Ba4TeSI2 [#10]; r2SCAN+SOC; volume per atom 40.6 Å3/atom
PbSnSe2 [#123], -1.6% biaxial strain in the (001) plane; BEEF-vdW; volume per atom 29.1 Å3/atom
CdRuNiPb [#216]; DFT (LDA); volume per atom 15.7 Å3/atom
PtCu2Al [#216]; MACE-MPA-0 (machine-learned potential); volume per atom 13.4 Å3/atom